Relaxed structures from a DFT study of the reaction Cl* + H* → HCl(g) (recombinative desorption) at two top atoms that face each other across a trough (Ga-Cl and Sb-H) on otherwise clean GaSb(110)

They can include metastable forms and reference structures, such as a clean host or a free molecule. Learned potentials proposed many of the starting structures, and made any amorphous part.

A slab (ClGa30H13Sb30), relaxed in r2SCAN+rVV10 with the first 24 atoms held:
74
Lattice="12.9505 0 0 0 12.2098 0 0 0 25" pbc="T T F"
H 2.158 3.586 6
H 6.475 3.586 6
H 10.792 3.586 6
H 2.158 9.691 6
H 6.475 9.691 6
H 10.792 9.691 6
H 0 0.906 6.123
H 4.317 0.906 6.123
H 8.634 0.906 6.123
H 0 7.011 6.123
H 4.317 7.011 6.123
H 8.634 7.011 6.123
Ga 0 0 7.404
Ga 4.317 0 7.404
Ga 8.634 0 7.404
Sb 2.158 4.579 7.404
Sb 6.475 4.579 7.404
Sb 10.792 4.579 7.404
Ga 0 6.105 7.404
Ga 4.317 6.105 7.404
Ga 8.634 6.105 7.404
Sb 2.158 10.684 7.404
Sb 6.475 10.684 7.404
Sb 10.792 10.684 7.404
Ga 2.157 2.978 9.526
Ga 6.483 2.978 9.522
Ga 10.786 2.977 9.521
Ga 2.163 9.06 9.493
Ga 6.469 9.074 9.518
Ga 10.793 9.071 9.516
Sb 8.634 1.443 9.575
Sb 4.32 1.455 9.571
Sb 12.948 1.453 9.57
Sb 0.001 7.543 9.584
Sb 4.319 7.54 9.578
Sb 8.631 7.555 9.576
Sb 2.166 4.47 11.724
Sb 6.485 4.483 11.706
Sb 10.779 4.491 11.705
Ga 0.002 6.002 11.721
Ga 4.325 6.008 11.712
Ga 8.628 6.035 11.718
Sb 2.161 10.588 11.66
Sb 6.478 10.574 11.717
Sb 10.784 10.575 11.711
Ga 4.329 12.113 11.692
Ga 8.629 12.117 11.709
Ga 12.94 12.102 11.683
Sb 4.339 1.512 13.808
Sb 8.616 1.472 13.845
Sb 12.948 1.507 13.789
Ga 2.198 8.984 13.768
Ga 10.768 3.02 13.928
Sb 4.337 7.469 13.885
Sb 12.941 7.536 13.889
Sb 8.618 7.56 13.894
Ga 6.431 9.082 13.933
Ga 10.788 9.091 13.931
Ga 2.166 3.052 14
Ga 6.492 3.076 13.975
Ga 8.618 11.691 15.532
Ga 4.572 11.799 15.536
Ga 12.727 11.8 15.513
Ga 0.026 5.521 15.583
Ga 8.597 5.541 15.582
Sb 2.169 10.693 15.845
Ga 4.299 5.857 15.995
Sb 2.183 4.264 16.334
Sb 6.436 4.284 16.321
Sb 10.782 4.26 16.284
Sb 6.527 10.316 16.343
Sb 10.747 10.352 16.32
H 2.149 9.635 17.171
Cl 4.246 7.35 17.652
